Compound; Space group; Theory; Result
Fe5Ir; C2/m; HSE06; E_form -0.2 eV atom⁻¹
NbSe2I2; C2/m; rVV10; lowest zone-center optical phonon frequency (negative if imaginary) 46.90 cm-1
Cd4Pb2Se3STe2; C2; GLLB-SC; orientationally averaged effective hole mass (harmonic average) 0.818 mₑ
MgHgTe2; Pmn2_1; HSE06; lowest zone-center optical phonon frequency (negative if imaginary) 11.67 cm-1